{"compound": "ZnGaBi intermetallic", "space_group": "F-43m", "method": "r2SCAN meta-GGA", "remark": "without LO-TO splitting", "highest zone-center phonon [cm-1]": 119}
{"compound": "barium strontium sulfide Ba2SrS3", "space_group": "P-3m1", "method": "AM05", "remark": "without LO-TO splitting", "highest zone-center phonon [cm-1]": 245}
{"compound": "titanium vanadium germanide Ti4VGe3", "space_group": "I4/mcm", "method": "DFT (PBEsol)", "remark": "without LO-TO splitting", "highest zone-center phonon [cm-1]": 340}
{"compound": "Fe8Ga intermetallic", "space_group": "I4/mmm", "method": "DFT (PBEsol)", "remark": "without LO-TO splitting", "highest zone-center phonon [cm-1]": 315}
{"compound": "Ti2CSb", "space_group": "R-3m", "method": "DFT (PBEsol)", "remark": "without LO-TO splitting", "highest zone-center phonon [cm-1]": 629}
{"compound": "FeNi2", "space_group": "Cmcm", "method": "MACE-MPA-0 (machine-learned potential)", "remark": "without LO-TO splitting", "highest zone-center phonon [cm-1]": 260}
{"compound": "lithium indium fluoride LiInF3", "space_group": "P-1", "method": "DFT (PBEsol)", "remark": "without LO-TO splitting", "highest zone-center phonon [cm-1]": 572}
{"compound": "Sr2Ca2Mg intermetallic", "space_group": "I4/mmm", "method": "PET-OMAD-S (machine-learned potential)", "remark": "without LO-TO splitting", "highest zone-center phonon [cm-1]": 163}
{"compound": "RuSeTe", "space_group": "P21/c", "method": "DFT (PBEsol)", "remark": "without LO-TO splitting", "highest zone-center phonon [cm-1]": 265}
{"compound": "La3IrPt intermetallic", "space_group": "C2/m", "method": "DFT (PBEsol)", "remark": "without LO-TO splitting", "highest zone-center phonon [cm-1]": 159}
{"compound": "CsRbHOCl", "space_group": "Cm", "method": "MACE-MPA-0 (machine-learned potential)", "remark": "doubtful; without LO-TO splitting", "highest zone-center phonon [cm-1]": 3677}
{"compound": "CaCuIn intermetallic", "space_group": "P-62m", "method": "PET-OMat-S (machine-learned potential)", "remark": "without LO-TO splitting", "highest zone-center phonon [cm-1]": 174}